{"formula": "Ba₂N₃P", "sg": "P-1", "case": "(001) face, 12.5 Å thick layer", "xc": "hybrid DFT (HSE06)", "calculated band gap [eV]": 2.79}